First-principles data

[BEEF-vdW on rescaled rev-vdW-DF2 geometries] in-diffusion of B at ferromagnetic Ni(100), boron at 1.8 atoms per nm², moving from its lowest energy minimum at depths up to 2.15 Å to its lowest at depths of 2.15 to 4.3 Å (remark: not checked against measurements; a host atom moved far off its site; a whole plane shifted sideways, so it may depend on the slab's size; the saddle leads to a state with a displaced host atom; not the effective barrier, as the route passes a lower minimum that would trap the atom): energy of the saddle point relative to the starting site, without zero-point energy = 1.36 eV
[r²SCAN] amorphous In-Ga oxide (In:Ga = 1:1), O atom (bonded to 2 In and 1 Ga; 3.95 Å from the defect) at an O vacancy holding one H (charge -1; as H on metal; the missing O was bonded to 1 In and 2 Ga; nearest metals Ga at 2.0 Å, Ga at 2.2 Å, In at 2.3 Å, In at 2.8 Å and In at 3.5 Å) (remark: not checked against measurements; a learned potential made the glass; metals trap two of the electrons, and in HSE06 such forms are almost never as stable as charge +1; includes a lasting rearrangement of the glass; without the cell's charged background, about 0.2 eV higher per unit of positive charge; with the core hole its sign may differ): ΔE_B(O 1s, initial state) with respect to the pristine-film O average = 0.01 eV, initial-state ΔBE(O 1s) vs. the same atom without the defect = 0.18 eV
[r2SCAN on HSE06 geometries] ZB GaAs, gallium–oxygen defect pair (Ga_As–O_As), charge 0, spin 1/2, about C1 symmetry, nucleus: Ga with 1 Ga at 2.37 Å and 3 As at 2.46 to 2.48 Å, 2.37 Å from the atom with the most spin (remark: rough, as it's sensitive to the k-mesh; the isotropic part lacks core polarization; in a test radical the isotropic part was over 25% off the all-electron value): Fermi contact term for ⁶⁹Ga = -44.4 MHz, Ga-69 dipolar hyperfine constant A_dip (A∥ = A_iso + 2A_dip) = -1.06 MHz
[RPBE//r2SCAN+rVV10] α-cristobalite SiO2(101) surface with 4.9 single silanol groups/nm², reaction Mg-O-H* + SiMe3(NMe2) → Mg-O-SiMe3* + HNMe2 (next cycle's ligand exchange; following O-H* + MgCp2 → O-Mg(C5H5)* + CpH and then O-Mg(C5H5)* + H2O → O-Mg(OH)* + CpH; the grafted Mg is bonded to two O and one OH of the surface), calculated in a cell of 1.63 square nanometers (remark: not checked against measurements; the reference surface relaxed to a lower form; the starting fragment isn't quite the equation's): adsorption energy E_ads of the reactant (negative = exothermic) = -0.27 eV
[RPBE] titanium diffusion along the CSL heterointerface of Ru(0001) and N-terminated TiN(111), 16:13 surface unit cells, twist angle 13.9°, in-plane strain in TiN of 0.3% and 0.3% (remark: the same calculation in r2SCAN missed its lab check; an idealized interface): ΔE for moving the solute from its most stable bulk Ru site to the segregation site (negative = downhill) = -2.07 eV
[PBEsol on r2SCAN geometries] yttrium interstitial in amorphous W4N, relaxation started from the biggest holes in the network, averaged over sites (remark: the same calculation in r2SCAN missed its lab check; a learned potential made the glass; single hops understate the barrier to diffusion): energy barrier of the most facile single hop = 2.70 eV, E_sol(TS) of the lowest-barrier hop, ref. bulk Y = 2.91 eV
[r2SCAN+rVV10] an O vacancy near the interface of amorphous HfO2 on monolayer WSe2, 6.3 Å into the amorphous HfO2 from interface 1, at a site bonded to 3 Hf (remark: one site in one model; one charge is only metastable; the glass itself may hold the carrier; the same calculation in HSE06 missed its lab check): ε(+1/0) − E_VBM (monolayer WSe2) = 1.88 eV
[PBEsol ΔSCF on r2SCAN+rVV10 geometries] hydroxylated (111) surface of bixbyite-type In2O3 with a bridging OH coverage of 3.4 nm⁻², O atom (in C2H3O2; bonded to C, and to In of the surface; accepting an H bond from O) of reacted acetic acid (split into C2H3O2 (on In) and H (on O)), coverage = 0.56/nm2 (remark: other products may be lower): O 1s BE (vs. E_vac of the adsorbate-free surface, one-point calibration to experiment) = 536.41 eV, E_B(O 1s) − E_B(substrate O 1s) = 2.35 eV
[HSE06 on r2SCAN geometries] C1 Si1 (F-43m, cubic), Ta on Si's site at the C core of the 90° Shockley partial, Burgers vector 1/6⟨112⟩, line along ⟨110⟩, glide plane (111), core structure: glide set, with the double-period reconstruction, one defect per 12.3 Å of line (remark: the same calculation in r2SCAN missed its lab check in Si): dislocation binding energy for a Fermi level 0.55 eV above the valence band maximum, positive if attractive = 0.96 eV, dislocation binding energy for a Fermi level 2.23 eV above the valence band maximum, positive if attractive = 2.28 eV
[r2SCAN+rVV10] uncharged 180° DW, SnS-type monolayer SnGeS2, top Ge+S, bottom Sn+S, started between two rows, two walls per 10 cells (remark: not checked against measurements; the wall may be at a saddle, and functionals differ widely): σ_DW (negative if stripe domains are more stable) = 119.13 meV/Å, wall width (steepest-slope definition, between rows) = 2.4 angstrom, peak polar displacement between the walls normalised to that of the uniformly polarised layer = 1.05
[DFT-LDA] t-Hf0.5Zr0.5O2:Ho (P42/nmc) with 12.5% Ho on the cation sublattice and 3.12% charge-compensating V_O on the O sublattice, cell and ions relaxed to zero stress, single Hf14Zr14Ho4O62 SQS cell (remark: not checked against measurements): ε_∞ (mean) = 5.25
[optB86b-vdW] InS monolayer with the GaSe structure on polar monolayer Ga2Se3 with the α-In2Se3 structure, commensurate 1×1-on-1×1 stacking, mismatch taken up by the polar layer, P pointing into the GaSe-type InS placed on the fourfold-coordinated face (remark: not checked against measurements): electrostatic potential jump across the slab, top minus bottom vacuum = 1.001 V
[optB88-vdW//rev-vdW-DF2] reaction Si2H6* → 2 SiH3* on Si-terminated PtSi(011) (axes b < a < c) precovered with 3.8 CH2CHCH2 per nm², 1.58 nm² of surface per periodic cell (remark: the same calculation in rev-vdW-DF2 missed its lab check on clean surfaces' barriers; the barrier may be too high, as the path starts above the reactants' lowest state): energy barrier for the surface reaction from the adsorbed initial state = 1.21 eV, reverse E_a relative to isolated adsorbed products = 2.19 eV, transition-state level on the energy profile, with the gas-phase reactant as zero = 0.68 eV, transition-state destabilization relative to the clean surface, both energies referenced to the gas (positive = less stable) = 0.48 eV
[HSE] HfSiO4 (I41/amd), B on Si's site, net spin 1 μB at charge 0 and 0 μB at charge -1 (remark: the carrier moves to other atoms on the way, and a lower barrier may exist; such barriers missed their lab check, and real ones can be far lower): hole capture barrier E_b (classical, CCD, initial charge state q = -1) = 0.02 eV, non-radiative hole-capture barrier by Marcus theory, starting from charge state -1 = 0.00 eV
[HISS] interstitial H in amorphous In-Al-Zn-O with an In:Al:Zn atomic ratio of 3:1:2, sample #4 (154 atoms), Fermi level at the CBM, relative to ½H2 (remark: a learned potential made the glass; the activation energy is too high, to judge by measurements on In-Ga-Zn oxides): ΔE_f(min) + ΔE_m(long-range) for charge state +1 = 0.53 eV
[DD-r2SCAN] wurtzite BeO, fluorine–lithium defect pair (F_O–Li_Be), lowest-energy structure taken separately for each charge (remark: not checked against measurements): trace of the relaxation volume tensor for q = +1, E_F at the VBM = 6.5 Å^3, relaxation volume at charge +1, Fermi level at the bottom of the conduction band = 14.7 Å^3, dE_f/dε_∥ ((001) biaxial strain, tension positive, charge state +1, E_F = E_VBM) = -155 meV/%, strain derivative of the defect formation energy for uniaxial stress along [100] (tensile strain positive), charge state +1, E_F at the VBM, minimum over defect orientations = -64 meV/%, max. dE_f/dε over orientations (uniaxial stress ∥ [100], tensile ε > 0, q = +1, E_F = E_VBM) = -56 meV/%